Compound  System  Theory  Remark  Result
Al_4 on α-cristobalite SiO2(101) with 4.9 F/nm²  energetically best mounded or standing shape  r2SCAN+rVV10  -  shortest Al-Al bond length in the cluster 2.54 Å; nearest-neighbour distance to surface F 3.56 Å; overall charge state of the cluster from Bader charge analysis 0.11 e; net Hirshfeld spin moment of the cluster 1.9 μB; energy to detach the cluster from the support with its shape held frozen (positive if bound) 0.30 eV
cluster of 6 Al atoms on a MoS2 monolayer  lowest in energy among the flat-lying isomers  r2SCAN+rVV10  -  shortest Al-Al bond length in the cluster 2.62 Å; nearest-neighbour distance to surface S 2.34 Å; overall charge state of the cluster from Bader charge analysis 2.14 e; net Hirshfeld spin moment of the cluster 0.0 μB; energy to detach the cluster from the support with its shape held frozen (positive if bound) 2.82 eV
cluster of 4 aluminum atoms on the ruthenium (0001) surface with a quarter monolayer of oxygen ordered (2×2) in hcp hollow sites  energetically best mounded or standing shape  r2SCAN+rVV10  the slab's magnetism may be an artefact  shortest Al-Al bond length in the cluster 2.53 Å; nearest-neighbour distance to surface O 1.80 Å; overall charge state of the cluster from Bader charge analysis 3.77 e; net Hirshfeld spin moment of the cluster 0.0 μB; energy to detach the cluster from the support with its shape held frozen (positive if bound) 9.89 eV
a 4-atom Al cluster on Rh(111)  lowest heaped or upright form  DFT (PBEsol)  -  shortest Al-Al bond length in the cluster 2.59 Å; nearest-neighbour distance to surface Rh 2.36 Å; overall charge state of the cluster from Bader charge analysis 3.33 e; net Hirshfeld spin moment of the cluster 0.0 μB; energy to detach the cluster from the support with its shape held frozen (positive if bound) 11.31 eV
aluminum cluster (n = 5) on a bare TiN(111) substrate with an titanium-terminated surface  lowest in energy among the flat-lying isomers  DFT (PBEsol)  includes a change of the slab's own moment; the slab's magnetism may be an artefact  shortest Al-Al bond length in the cluster 2.64 Å; nearest-neighbour distance to surface Ti 2.65 Å; overall charge state of the cluster from Bader charge analysis -1.99 e; net Hirshfeld spin moment of the cluster 0.0 μB; energy to detach the cluster from the support with its shape held frozen (positive if bound) 12.79 eV
Al_6 cluster adsorbed on bare tetragonal W2N(001) adopting the β-Mo2N structure  energetically best mounded or standing shape  DFT (PBEsol)  the surface is metastable, as it has a lower form  shortest Al-Al bond length in the cluster 2.56 Å; nearest-neighbour distance to surface N 1.98 Å; overall charge state of the cluster from Bader charge analysis 3.58 e; net Hirshfeld spin moment of the cluster 0.0 μB; energy to detach the cluster from the support with its shape held frozen (positive if bound) 15.82 eV
6-atom Al cluster on the hydroxylated α-Al2O3(0001) surface (bridging OH density 15.3 nm⁻²)  energetically best mounded or standing shape  r2SCAN+rVV10  -  shortest Al-Al bond length in the cluster 2.49 Å; nearest-neighbour distance to surface O 1.90 Å; net Hirshfeld spin moment of the cluster 0.0 μB; energy to detach the cluster from the support with its shape held frozen (positive if bound) 3.78 eV
Al_3 on clean Ge(100)-p(2×2) with buckled dimers  lowest in energy among the flat-lying isomers  r2SCAN+rVV10  may include a change of the surface itself  shortest Al-Al bond length in the cluster 2.71 Å; nearest-neighbour distance to surface Ge 2.52 Å; overall charge state of the cluster from Bader charge analysis 2.98 e; net Hirshfeld spin moment of the cluster 0.0 μB; energy to detach the cluster from the support with its shape held frozen (positive if bound) 7.46 eV
supported Al_4 cluster on bare GaN(10-10)  lowest in energy among the flat-lying isomers  r2SCAN+rVV10  the program warned about an electronic state  shortest Al-Al bond length in the cluster 2.74 Å; nearest-neighbour distance to surface N 1.92 Å; overall charge state of the cluster from Bader charge analysis 3.54 e; net Hirshfeld spin moment of the cluster 0.0 μB; energy to detach the cluster from the support with its shape held frozen (positive if bound) 9.99 eV
3-atom aluminum nucleus on the clean monoclinic HfO2(-111) surface  energetically best mounded or standing shape  r2SCAN+rVV10  -  shortest Al-Al bond length in the cluster 2.53 Å; nearest-neighbour distance to surface O 1.85 Å; overall charge state of the cluster from Bader charge analysis 1.59 e; net Hirshfeld spin moment of the cluster 0.2 μB; energy to detach the cluster from the support with its shape held frozen (positive if bound) 3.97 eV
a 5-atom Al cluster on bare cubic TaN(100), distorted  lowest heaped or upright form  DFT (PBEsol)  a soft, vacancy-free slab, unlike the real crystal  shortest Al-Al bond length in the cluster 2.58 Å; nearest-neighbour distance to surface N 1.98 Å; overall charge state of the cluster from Bader charge analysis 2.01 e; net Hirshfeld spin moment of the cluster 0.0 μB; energy to detach the cluster from the support with its shape held frozen (positive if bound) 8.90 eV
cluster of 6 Al atoms on Pt(111)  lowest in energy among the flat-lying isomers  r2SCAN+rVV10  -  shortest Al-Al bond length in the cluster 2.77 Å; nearest-neighbour distance to surface Pt 2.40 Å; overall charge state of the cluster from Bader charge analysis 8.27 e; net Hirshfeld spin moment of the cluster 0.0 μB; energy to detach the cluster from the support with its shape held frozen (positive if bound) 22.12 eV